r²SCAN gives the (010) surface plane of Co3Sn5Si (C2/m, monoclinic) a WF of 4.5 eV.
r²SCAN predicts that the (111) surface plane of VCuAl2 (P4/mmm, tetragonal) has a WF of 4.6 eV.